HCHO adsorbed on Ru(10-15) / r²SCAN+rVV10//rev-vdW-DF2 (remark: the same calculation in rev-vdW-DF2 missed its lab check) / adsorption energy (negative if bound) -2.06 eV / formation energy (against CH4(g), H2O(g) and H2(g)) 0.55 eV
Ti(OMe)4 adsorbed on amorphous SiO2 with 4.1 OH per nm², molecular adsorption, coverage 0.69 nm⁻² / RPBE-D3//r²SCAN+rVV10 (remark: the same calculation in r2SCAN+rVV10 missed its lab check; one small patch, and a learned potential made the glass; counts from the monomer, though the vapour can be largely dimers; the surface is metastable, as it has a lower form) / adsorption energy (negative if bound) -1.09 eV
SiCl4 adsorbed on bare 4H-SiC(11-20), coverage 0.93 per nm², intact / rev-vdW-DF2//r²SCAN+rVV10 (remark: the same calculation in r2SCAN+rVV10 missed its lab check; at best metastable, as a reacted form is lower in r2SCAN+rVV10) / adsorption energy (negative if bound) -0.60 eV
CH₃CHO on Ir(211) / optB88-vdW//rev-vdW-DF2 (remark: the same calculation in rev-vdW-DF2 missed its lab check) / adsorption energy (negative if bound) -1.65 eV / formation energy (against CH4(g), H2O(g) and H2(g)) 0.84 eV
COS on hydroxylated monoclinic HfO₂(1̄11) with 2.3 terminal and 2.3 bridging OH per nm², molecular adsorption, coverage 0.76 nm⁻² / HSE06-D3//r²SCAN+rVV10 (remark: not checked against measurements; at best metastable, as a reacted form is lower in r2SCAN+rVV10) / adsorption energy (negative if bound) -0.89 eV
CH3OH adsorbed on Mo(110) precovered with 10.7 F per nm², 1.12 nm² cell / RPBE//rev-vdW-DF2 (remark: the same calculation in rev-vdW-DF2 missed its lab check on clean surfaces; the layer rearranges into a lower form than its reference) / adsorption energy (negative if bound) 0.01 eV / change in adsorption energy from the clean surface (positive if weaker) 0.28 eV
acetic acid adsorbed on bare monoclinic WO3(001), molecular adsorption, coverage 0.92 nm⁻² / rev-vdW-DF2//r²SCAN+rVV10 / adsorption energy (negative if bound) -1.25 eV
Hf(NMe2)4 adsorbed on Si0.5Ge0.5(100)-(2×1), with one Cl on each dimer atom, coverage 0.82 per nm², intact / rev-vdW-DF2//r²SCAN+rVV10 (remark: not checked against measurements; one random arrangement of the alloy; at best metastable, as a reacted form is lower in r2SCAN+rVV10) / adsorption energy (negative if bound) -0.49 eV
Mo/N-terminated β-Mo₂N(001) with adsorbed MoOCl₄ / r²SCAN+rVV10//rev-vdW-DF2 (remark: the same calculation in rev-vdW-DF2 missed its lab check; some starts fell apart, so it may be short-lived) / adsorption energy (negative if bound) -6.99 eV / formation energy (against Mo(s), HCl(g), H2O(g) and H2(g)) -7.68 eV
H2 adsorbed on bare β-Ga2O3(010), coverage 0.73 per nm², intact / rev-vdW-DF2//r²SCAN+rVV10 (remark: the surface is metastable, as it has a lower form; at best metastable, as a reacted form is lower in r2SCAN+rVV10) / adsorption energy (negative if bound) -0.17 eV
HF adsorbed on bare GaSb(110), coverage 0.63 per nm², intact / r²SCAN+rVV10 (remark: this method missed its lab check) / adsorption energy (negative if bound) -0.46 eV
MoOI₃* on the Si-terminated hexagonal MoSi₂(101̄1) surface / r²SCAN+rVV10//rev-vdW-DF2 (remark: the same calculation in rev-vdW-DF2 missed its lab check; the surface itself rearranges) / adsorption energy (negative if bound) -3.88 eV / formation energy (against Mo(s), HI(g), H2O(g) and H2(g)) -4.70 eV
CF2 adsorbed on bare anatase TiO2(101), coverage 0.86 per nm², intact / RPBE-D3//r²SCAN+rVV10 (remark: not checked against measurements; at best metastable, as a reacted form is lower in r2SCAN+rVV10) / adsorption energy (negative if bound) -1.14 eV
SiMe4 adsorbed on hydroxylated rutile SnO2(110), with 4.7 terminal OH and 4.7 bridging OH per nm², molecular adsorption, coverage 0.78 nm⁻² / HSE06-D3//r²SCAN+rVV10 (remark: not checked against measurements; depends on the slab's thickness) / adsorption energy (negative if bound) -0.50 eV
SiHCl₃ adsorbed on the Si/Ti termination of Ti₅Si₃(0001) / optB88-vdW//rev-vdW-DF2 (remark: the same calculation in rev-vdW-DF2 missed its lab check; the program warned about an electronic state) / adsorption energy (negative if bound) -2.58 eV / formation energy (against HCl(g), SiH4(g) and H2(g)) -5.07 eV
SiCl3F adsorbed on Si-terminated Mo3Si(110) / optB88-vdW//rev-vdW-DF2 (remark: the same calculation in rev-vdW-DF2 missed its lab check) / adsorption energy (negative if bound) -0.52 eV / formation energy (against HF(g), SiH4(g), HCl(g) and H2(g)) -4.28 eV
Zr(NEtMe)4 adsorbed on amorphous InGaZnO4 with 6.9 OH per nm², molecular adsorption, coverage 0.43 nm⁻² / ωB97M-V//r²SCAN+rVV10 (remark: not checked against measurements; one small patch, and a learned potential made the glass; the surface is metastable, as it has a lower form; at best metastable, as a reacted form is lower in r2SCAN+rVV10) / adsorption energy (negative if bound) -2.39 eV
Mo(NtBu)2(NMe2)2 adsorbed on hydroxylated α-Al2O3(0001), with 15.3 bridging OH per nm², molecular adsorption, coverage 0.73 nm⁻² / ωB97M-V//r²SCAN+rVV10 (remark: not checked against measurements) / adsorption energy (negative if bound) -1.17 eV
CO2 adsorbed on Si(100)-(2×1), with one Cl on each dimer atom, coverage 0.85 per nm², intact / RPBE-D3//r²SCAN+rVV10 (remark: not checked against measurements) / adsorption energy (negative if bound) -0.12 eV
BH₂N(C(CH₃)(NCH₃))(CH₃) adsorbed at the (111) facet of Ni / rev-vdW-DF2 (remark: this method missed its lab check) / adsorption energy (negative if bound) -2.34 eV / formation energy (against BH3(g), NH3(g), CH4(g) and H2(g)) 0.76 eV
N(CH₃)₃ on AlCl/Rh(111) at a precoverage of 9.9 AlCl/nm², A = 1.01 nm² / RPBE//rev-vdW-DF2 (remark: the same calculation in rev-vdW-DF2 missed its lab check on clean surfaces) / adsorption energy (negative if bound) 0.16 eV
CoH(PF₃)₄ on Co(0001) / rev-vdW-DF2 (remark: this method missed its lab check) / adsorption energy (negative if bound) -0.56 eV / formation energy (against Co(s), HF(g), PH3(g) and H2(g)) -8.25 eV
HF on Al-terminated RuAl(100) / optB88-vdW//rev-vdW-DF2 (remark: the same calculation in rev-vdW-DF2 missed its lab check; some starts fell apart, so it may be short-lived) / adsorption energy (negative if bound) -0.32 eV
Hf(MeCp)2Me(OMe) adsorbed on bare Cu2O(111), molecular adsorption, coverage 0.81 nm⁻² / rev-vdW-DF2//r²SCAN+rVV10 (remark: not checked against measurements; at best metastable, as a reacted form is lower in r2SCAN+rVV10) / adsorption energy (negative if bound) -1.59 eV
atomic I adsorbed on Sc/Si-terminated ScSi(010) (axes c < a < b) / RPBE//rev-vdW-DF2 (remark: the same calculation in rev-vdW-DF2 missed its lab check; the program warned about an electronic state) / adsorption energy (negative if bound) -3.44 eV / formation energy (against HI(g) and H2(g)) -2.40 eV
SiHCl₃ adsorbate on a bare germanium (100) substrate, p(2×2) buckled-dimer surface, molecular adsorption, coverage 0.78 nm⁻² / ωB97M-V//r²SCAN+rVV10 (remark: the same calculation in r2SCAN+rVV10 missed its lab check; at best metastable, as a reacted form is lower in r2SCAN+rVV10) / adsorption energy (negative if bound) -0.62 eV
pyridine adsorbed on β-Si3N4(0001) with 6.0 F and 6.0 NH per nm², molecular adsorption, coverage 0.67 nm⁻² / RPBE-D3//r²SCAN+rVV10 (remark: not checked against measurements) / adsorption energy (negative if bound) -0.47 eV
SiCl₄ adsorbed at the bare (1̄11) face of monoclinic ZrO₂, molecular adsorption, coverage 0.75 nm⁻² / HSE06-D3//r²SCAN+rVV10 (remark: not checked against measurements; at best metastable, as a reacted form is lower in r2SCAN+rVV10) / adsorption energy (negative if bound) -2.04 eV
Ga(NMe2)3 adsorbed on bare wurtzite ZnO(10-10), molecular adsorption, coverage 0.75 nm⁻² / ωB97M-V//r²SCAN+rVV10 (remark: not checked against measurements; counts from the monomer, though the vapour can be largely dimers) / adsorption energy (negative if bound) -3.47 eV
Co(acac)3 adsorbed on Co/Si-terminated CoSi(100), acac: acetylacetonate / r²SCAN+rVV10//rev-vdW-DF2 (remark: the same calculation in rev-vdW-DF2 missed its lab check; the slab's lower magnetic state isn't used) / adsorption energy (negative if bound) -2.54 eV / formation energy (against Co(s), CH4(g), H2O(g) and H2(g)) 15.14 eV
Ni(CH₂CHCH₂)₂ on Si-terminated NiSi₂(111) / RPBE//rev-vdW-DF2 (remark: the same calculation in rev-vdW-DF2 missed its lab check) / adsorption energy (negative if bound) -1.52 eV / formation energy (against Ni(s), CH4(g) and H2(g)) 6.24 eV
Ru(EtCp)2 adsorbed on bare RuO2(110), molecular adsorption, coverage 0.85 nm⁻² / r²SCAN+rVV10 (remark: this method missed its lab check; the slab's magnetism is unchecked; the slab's magnetism is probably much exaggerated) / adsorption energy (negative if bound) -1.83 eV